Calculated properties

formula	space group	case	functional	result
ScSi4B18C	C2/m	at 600 K	DFT (r2SCAN)	third-order anharmonic force in classically sampled thermal configurations as a percent of the harmonic force 18; 4ph percentage of the scattering rate of heat-carrying modes 10; percentage of lattice thermal conductivity from wave-like tunnelling 14
gamma-zirconium phosphate (Zr(H2PO4)(PO4)·2H2O)	-	-	r²SCAN and r²SCAN+rVV10	highest polar longitudinal optical phonon frequency 3621 cm^-1